DFT results

[optB88-vdW//rev-vdW-DF2] reaction 2 Ni(PF3)4(g) + 3/2 [AlCl3]2(g) + 9/2 H2(g) → Ni2Al3(s) + 8 PF3(g) + 9 HCl(g) (remark: this method missed its lab check, putting depositions too far uphill): electronic reaction energy = 12.35 eV, reaction free energy with each gas at 1 bar (200 °C) = 5.10 eV, reaction free energy with each gas at 1 bar (300 °C) = 3.71 eV, reaction free energy with each gas at 1 bar (400 °C) = 2.34 eV
[rev-vdW-DF2] reaction Ni(dmap)2(g) + 3 SiH2Cl2(g) → NiSi(s) + Hdmap(g) + CH3N(CH3)CH2C(CH3)O(g) + 2 SiHCl3(g) + 2 H2(g), Hdmap: 1-dimethylamino-2-propanol, dmap: 1-dimethylamino-2-propoxide (remark: this method missed its lab check, putting depositions too far uphill): electronic reaction energy = -1.16 eV, reaction free energy with each gas at 1 bar (200 °C) = -2.83 eV, reaction free energy with each gas at 1 bar (300 °C) = -3.15 eV, reaction free energy with each gas at 1 bar (400 °C) = -3.46 eV
[rev-vdW-DF2] reaction 1/3 Ru3(CO)12(g) + 3/2 AlH(CH3)2(g) → RuAl(s) + 1/2 Al(CH3)3(g) + 4 CO(g) + 3/2 CH4(g) (remark: this method missed its lab check, putting depositions too far uphill): electronic reaction energy = 0.26 eV, reaction free energy with each gas at 1 bar (200 °C) = -2.36 eV, reaction free energy with each gas at 1 bar (300 °C) = -2.88 eV, reaction free energy with each gas at 1 bar (400 °C) = -3.40 eV
[rev-vdW-DF2] WBr₅ + 5/8 Si₂H₆ → W + 5/4 SiBr₄ + 15/8 H₂ (solid W, all other species gaseous) (remark: this method missed its lab check, putting depositions too far uphill): electronic reaction energy = -2.90 eV, reaction free energy with each gas at 1 bar (200 °C) = -3.59 eV, reaction free energy with each gas at 1 bar (300 °C) = -3.71 eV, reaction free energy with each gas at 1 bar (400 °C) = -3.84 eV
[r²SCAN+rVV10//rev-vdW-DF2] reaction Pt(acac)2(g) + 3/4 CH3CH2OH(g) → Pt(s) + 7/4 Hacac(g) + 3/4 CH3CHO(g) + 3/8 C2H4(g) + 1/2 CO(g), Hacac: acetylacetone (enol), acac: acetylacetonate (remark: this method missed its lab check, putting depositions too far uphill): electronic reaction energy = 0.08 eV, reaction free energy with each gas at 1 bar (200 °C) = -1.49 eV, reaction free energy with each gas at 1 bar (300 °C) = -1.77 eV, reaction free energy with each gas at 1 bar (400 °C) = -2.05 eV
[RPBE//rev-vdW-DF2] the reaction CoH(PF3)4(g) + 1/2 H2O2(g) → Co(s) + 4 PF3(g) + H2O(g) (remark: this method missed its lab check, putting depositions too far uphill): electronic reaction energy = -0.31 eV, reaction free energy with each gas at 1 bar (200 °C) = -3.20 eV, reaction free energy with each gas at 1 bar (300 °C) = -3.76 eV, reaction free energy with each gas at 1 bar (400 °C) = -4.31 eV
[rev-vdW-DF2] reaction Rh(MeCp)(chd)(g) + 33/4 CH3OH(g) → Rh(s) + 33/4 CO(g) + 12 CH4(g), chd: 1,3-cyclohexadiene (remark: this method missed its lab check, putting depositions too far uphill): electronic reaction energy = -0.06 eV, reaction free energy with each gas at 1 bar (200 °C) = -8.62 eV, reaction free energy with each gas at 1 bar (300 °C) = -10.15 eV, reaction free energy with each gas at 1 bar (400 °C) = -11.67 eV
[rev-vdW-DF2] reaction CoCp(CO)2(g) + 2 Si2Cl6(g) + 5/2 H2(g) → CoSi(s) + 3 SiCl4(g) + CH3CH2CH3(g) + C2H2(g) + 2 CO(g) (remark: this method missed its lab check, putting depositions too far uphill): electronic reaction energy = 0.22 eV, reaction free energy with each gas at 1 bar (200 °C) = -0.71 eV, reaction free energy with each gas at 1 bar (300 °C) = -0.95 eV, reaction free energy with each gas at 1 bar (400 °C) = -1.18 eV
[RPBE//rev-vdW-DF2] reaction MoI4(g) + N2H4(g) → MoN(s) + 1/2 H2(g) + 2 I2(g) + NH3(g) (remark: this method missed its lab check, putting depositions too far uphill): electronic reaction energy = -0.37 eV, reaction free energy with each gas at 1 bar (200 °C) = -1.26 eV, reaction free energy with each gas at 1 bar (300 °C) = -1.40 eV, reaction free energy with each gas at 1 bar (400 °C) = -1.54 eV
[rev-vdW-DF2] reaction Mo(C6H6)2(g) + 2 SiH2I2(g) → MoSi2(s) + 6 C2H2(g) + 2 H2(g) + 4 I(g) (remark: this method missed its lab check, putting depositions too far uphill): electronic reaction energy = 18.19 eV, reaction free energy with each gas at 1 bar (200 °C) = 11.59 eV, reaction free energy with each gas at 1 bar (300 °C) = 10.33 eV, reaction free energy with each gas at 1 bar (400 °C) = 9.06 eV
[RPBE//rev-vdW-DF2] reaction TiF4(g) + Si3H8(g) → TiSi2(s) + SiF4(g) + 4 H2(g) (remark: this method missed its lab check, putting depositions too far uphill): electronic reaction energy = -0.71 eV, reaction free energy with each gas at 1 bar (200 °C) = -2.01 eV, reaction free energy with each gas at 1 bar (300 °C) = -2.24 eV, reaction free energy with each gas at 1 bar (400 °C) = -2.49 eV
[r²SCAN+rVV10//rev-vdW-DF2] reaction Ni2Al3(s) + Ni(CH2CHCH2)2(g) → 3 NiAl(s) + 7/2 C(s) + 5/2 CH4(g) (remark: this method missed its lab check, putting depositions too far uphill): electronic reaction energy = -4.87 eV, reaction free energy with each gas at 1 bar (200 °C) = -5.70 eV, reaction free energy with each gas at 1 bar (300 °C) = -5.86 eV, reaction free energy with each gas at 1 bar (400 °C) = -6.01 eV